| formula | case | functional | remark | result |
|---|---|---|---|---|
| V3Si contact on Si(110), with interfacial Zn | - | r2SCAN with HSE06 band edges | this method failed its lab check | electron barrier 0.73 eV; hole barrier 0.39 eV |
| Pnma Sb2S3(100) on P4/nmm WO3(001) | - | r2SCAN+rVV10 with HSE06 band edges | - | valence offset (film less substrate) 1.61 eV; conduction offset (film less substrate) 1.73 eV |
| Ti substituting for Ni at the NiGe(101)/Ge(111) interface | 1.79×10¹⁴ per cm² | DFT-HSE06 | a coarse k-mesh; an idealized interface; the same calculation in r2SCAN failed its lab check | shift of the electron barrier (doped less clean) 0.10 eV |
| orthorhombic PtGe2(101)/cubic TiW(100) [bcc (100)] stack | - | r2SCAN+rVV10 | - | work of separation 3.91 J/m²; shortest distance across 2.52 Å; contact potential 0.72 eV |
| film of Au(001) on MgWO4(−111) | - | r2SCAN+rVV10 | - | spacing 2.27 Å |
| V3Sn contact on CdSe(000-1) | - | DFT-r2SCAN | - | interface energy 0.64 J/m² |
| tetragonal BaWO4(101)/trigonal SrZn2As2(0001) interface | - | r2SCAN+rVV10 with HSE06 band edges | - | valence offset (film less substrate) -3.47 eV; conduction offset (film less substrate) 1.66 eV |
| I4/mmm MoSi2(001) on F-43m InSb(110) | - | r2SCAN+rVV10 | this method failed a lab check: work of separation | work of separation 1.19 J/m² |
| P3121 GeO2(10-10) on R-3 CaPdF6(01-12) | - | r2SCAN+rVV10 with HSE06 band edges | - | valence offset (film less substrate) 0.75 eV; conduction offset (film less substrate) 1.75 eV |
| tetragonal TaRu(101)/orthorhombic BaCO3(100) stack | - | r2SCAN+rVV10 | this method failed a lab check: work of separation | work of separation 1.31 J/m² |
| amorphous Sc0.8Ta0.2O1.7 on GaN | - | dielectric-dependent PBE0 | a learned potential made the glass | theoretical insulator gap 5.776 eV |
| cubic BaO(100)/orthorhombic Sb2S3(100) interface | - | r2SCAN+rVV10 with HSE06 band edges | - | valence offset (film less substrate) 1.01 eV; conduction offset (film less substrate) 2.45 eV |
| P42/mnm RuO2(101) on I4/mmm Bi2O2Se(112) | - | r2SCAN+rVV10 | this method failed a lab check: work of separation | work of separation 0.62 J/m² |
| rhombohedral BaSnF6(10-10)/tetragonal Ba3SiO5(001) interface | - | r2SCAN+rVV10 with HSE06 band edges | - | valence offset (film less substrate) -6.04 eV; conduction offset (film less substrate) -3.23 eV |
| film of Sb(0001) on YVO4(100) | - | r2SCAN+rVV10 | - | spacing 2.50 Å |
| TiAl3-type NbGa3(001)/α-Bi2Ti4O11(100) stack | - | r2SCAN+rVV10 | this method failed a lab check: work of separation | work of separation 0.56 J/m² |
| B0.5Ga0.5O1.09N0.27 on 4H-SiC | - | dielectric-dependent PBE0 | a learned potential made the glass | theoretical insulator gap 5.590 eV |
| orthorhombic AlInN2(010) [wurtzite (10-10)]/hexagonal GaN(10-10) stack | - | r2SCAN+rVV10 | - | work of separation 4.10 J/m²; shortest distance across 1.96 Å; interface dipole -0.70 eV |
| crystalline HfWC2 electrode on HfSiO4, interfacial oxygen 7 nm⁻² | - | r2SCAN with HSE06 band edges | a learned potential made the glass; doubtful | hole barrier 4.12 eV |
| F-43m GaAs(111)B on Pmn21 Cu2HgSiSe4(010) | - | r2SCAN+rVV10 with HSE06 band edges | - | valence offset (film less substrate) 0.89 eV; conduction offset (film less substrate) 1.15 eV |
| Cd3Al on amorphous ZrO2 | - | r2SCAN with HSE06 band edges | a learned potential made the glass; doubtful | hole barrier 4.211 eV |
| cubic LiCl(100)/cubic CsF(100) stack | - | r2SCAN+rVV10 | - | work of separation 0.29 J/m²; shortest distance across 1.77 Å; interface dipole 1.15 eV |
| LaAl0.5Lu0.5O3–Ba0.5Ca0.5SnO3 heterointerface, coherently strained to (001)-oriented Ba0.5Ca0.5SnO3 | - | a dielectric-dependent hybrid + SOC | - | hole barrier from the first layer into the second 0.982 eV; theoretical first layer's gap 6.424 eV; theoretical second layer's gap 4.005 eV |
| fcc Ni(100)/tetragonal Cu2HgGeS4(001) Schottky contact | - | r2SCAN+rVV10 with HSE06 band edges | this method failed a lab check: a barrier's change between two metals on one substrate | electron barrier 0.42 eV; hole barrier 0.66 eV |